Simulation summary

Ta2VB6 (space group #166) by rev-vdW-DF2 (remark: doubtful: it includes the strain energy of another functional's geometry) → energy of mixing from TaB2 and VB2 in the P6/mmm structure 9.402 meV/atom